TaNbCSe2 (P3m1), free-standing 2D crystal, 3 layers | r²SCAN+D3(BJ) (remark: doubtful: the differences between the cells may be largely numerical noise or rounding) | work function: 5.14 eV
Si2GeN4 (P21/m) | rSCAN (remark: doubtful: it includes the strain energy of another functional's geometry) | formation energy: -0.96 eV/atom
NaPoSe2 (I41/amd), (110) surface, 8.4 Å film | r²SCAN+SOC (remark: doubtful: it includes the strain energy of another functional's geometry) | surface energy: 0.35 J/m2
Sr6Sb3O2 (I4/mmm), (101) surface, 14.6 Å film | r2SCAN | mean distance to the nearest neighbour: 2.714 Å | distance between the film's outermost nuclei: 13.85 Å | shortest distance between two atoms: 2.359 Å
CrIrNi, (010) surface slab, about 8 Å thick (on the ordered crystal's own axes), with Mn for the outermost Cr | PBEsol (remark: doubtful) | mean distance to the nearest neighbour: 2.486 Å | height between the outermost atoms: 6.255 Å | distance from a replaced site to the nearest atom of the rest of the film: 2.516 Å
Ni3GeTe2 (P63/mmc), free-standing 2D crystal, 1 layer | LDA | work function: 4.38 eV
Sc2Ni6B(111) (Fm-3m), 17.3 Å film | r2SCAN | work function: 4.45 eV
Cs2NiH4 (I4/mmm) | HSE06 | lattice constant a: 6.278 Å | lattice constant c: 8.337 Å | density: 3.321 g/cm³ | mean distance to the nearest neighbour: 1.990 Å | shortest distance between two atoms: 1.538 Å
Ti3VC3 (Cmcm), neutral titanium self-interstitial (Ti(i)), 28-atom cell | rev-vdW-DF2 (remark: doubtful: the average over energy may be far from the value at the Fermi level itself, and can even change the other way) | density of states within about 0.4 eV of the Fermi level: 0.473 states/eV per atom
CsRb2Au3Sb2 (R-3m) | r²SCAN+D3(BJ) | calculated band gap: 1.42 eV
Pt3Pd3Zn (P63/m), neutral Pt-on-Zn antisite, 28-atom cell | PBEsol | density of states within about 0.4 eV of the Fermi level: 1.339 states/eV per atom
MgRh2Zn2 (P4/mbm), (100) surface, 13.8 Å film | HSE06 | work function: 4.15 eV
KRhSe2 (R-3m) | HSE06 | calculated smallest direct gap: 1.960 eV
TaNbCN (P3m1) | PBEsol | lowest optical phonon at the zone centre (negative if imaginary): 158.2 cm⁻¹
WRhNi2 (P4/mmm) | LDA (VWN) | density of states within about 0.4 eV of the Fermi level: 1.072 states/eV per atom
HfTi6Sn4 (R-3m) | r2SCAN | density of states within about 0.4 eV of the Fermi level: 0.962 states/eV per atom
Ga2SSe2(010) (Cm), 11.3 Å film | rSCAN | ionization energy: 6.27 eV
B3As2Sb (I-4m2), sulfur atom occupying an arsenic lattice site (SAs), 1 in 10 | SevenNet-0 (machine-learned potential) | substitution energy: 0.12 eV
Sb4Se3Te3 (Immm) | BLYP | density of states within about 0.2 eV of the Fermi level: 0.523 states/eV per atom
BaCoSi (P4/nmm), neutral barium self-interstitial (Ba(i)), 24-atom cell, from the pure elements | PBEsol | formation energy: 2.09 eV
YScIrNi (F-43m), (110) surface, 6.9 Å film | r2SCAN | work function: 3.58 eV
La2Pt4PdGa3 (C222), lead atom occupying a gallium lattice site (PbGa) (8-fold site), 1 in 9 | r2SCAN | density of states within about 0.4 eV of the Fermi level: 0.451 states/eV per atom
MgY3Rh8 (Cm), neutral rhodium vacancy (VRh) (site 1 of 4), 36-atom cell | N12 | density of states within about 0.4 eV of the Fermi level: 0.817 states/eV per atom
SrGa2Se2Te2 (Cccm), neutral strontium antisite on the tellurium site (SrTe), 28-atom cell | r²SCAN-L | calculated widest gap near the Fermi level: 0.336 eV | calculated gap between filled and empty levels: 0.317 eV
ordered Hf1.5Zr0.5C (R-3m), niobium atom occupying a hafnium lattice site (NbHf), 1 in 12 | r2SCAN | lattice constant a: 6.577 Å | lattice constant c: 15.78 Å | mean distance from the doped site to its 3 nearest neighbours: 2.197 Å | change in volume per atom: -0.892 %
Ga5NPAs3 (Cm) | PET-OMat-S+D3(BJ) (machine-learned potential) (remark: without LO-TO splitting) | highest zone-center phonon frequency: 550 cm-1
NiAg2Al4 (I4mm), neutral aluminum vacancy (VAl) (next to 4 Ni), 35-atom cell | PBEsol+DMFT | largest lasting moment of a d shell in the paramagnet: 0.043 μB | largest instantaneous moment of a d shell: 0.929 μB
ordered GaTe0.5S0.5 (P-3m1) | rev-vdW-DF2 | mean electron effective mass: 0.12 m_e
CrRh4Ga3 (R-3m), neutral rhodium vacancy (VRh) (14-fold site), 32-atom cell | r2SCAN | density of states within about 0.4 eV of the Fermi level: 0.465 states/eV per atom | spin polarisation near the Fermi level: 46.03 % | net spin moment of the cell: 14.57 μB | largest spin moment on one atom: 3.446 μB
CaCu2GeS4 (I-42m) | HSE06 | lattice constant a: 5.907 Å | lattice constant c: 9.543 Å | density: 3.671 g/cm³ | mean distance to the nearest neighbour: 2.320 Å | shortest distance between two atoms: 2.219 Å
Co5Rh2Ni (Cm) | PBEsol | volume: 11.4 Å³/atom
wolframite-type ScNbO4 (P2/c), manganese atom occupying a scandium lattice site (MnSc), 1 in 4 | HSE06 | lattice constant a: 4.774 Å | lattice constant b: 5.679 Å | lattice constant c: 5.040 Å | mean distance from the doped site to its 6 nearest neighbours: 2.040 Å | change in volume per atom: -1.514 %